First-principles data

monoclinic Cs2Rb3InCl6 (C2/m) by r2SCAN+rVV10 → ⟨V_Bader⟩(Cs) 38.7 Å³, ⟨V_Bader⟩(Rb) 29.0 Å³, ⟨V_Bader⟩(In) 34.3 Å³, ⟨V_Bader⟩(Cl) 38.7 Å³
triclinic CoGaBrCl4 (P-1) by r2SCAN+U+rVV10 → mean Bader charge on cobalt atoms 1.17 e, mean Bader charge on gallium atoms 1.65 e, mean Bader charge on bromine atoms -0.50 e, mean Bader charge on chlorine atoms -0.58 e